Task: estimate the hybrid DFT (HSE06) result for the Si self-interstitial (Si(i)) in Si-I (charge -1, spin 1/2, about C2v symmetry, nucleus: Si with 4 Si at 2.35 to 2.37 Å, 5.25 Å from the atom with the most spin, mean of 4 alike) (remark: probably depends on the cell's size; sensitive to the k-mesh; rough, as it's sensitive to the k-mesh; the isotropic part lacks core polarization).
Answer: principal ²⁹Si hyperfine value (smallest in size) -3.55 MHz, principal ²⁹Si hyperfine value (middle in size) -3.92 MHz and principal ²⁹Si hyperfine value (largest in size) -8.19 MHz

Task: estimate the hybrid DFT (HSE06) result for Ti on Si's site in 4H-SiC [P63mc] (4H polytype, charge -1, spin 1/2, on the quasi-cubic site of Si, about C1 symmetry, nucleus: Si with 4 C at 1.84 to 1.90 Å, 3.18 Å from the atom with the most spin, the higher in isotropic coupling's size of 2 such) (remark: not fully relaxed; sensitive to the k-mesh; rough, as it's sensitive to the k-mesh; the isotropic part lacks core polarization).
Answer: principal ²⁹Si hyperfine value (smallest in size) -36.9 MHz, principal ²⁹Si hyperfine value (middle in size) -37.1 MHz and principal ²⁹Si hyperfine value (largest in size) -41.4 MHz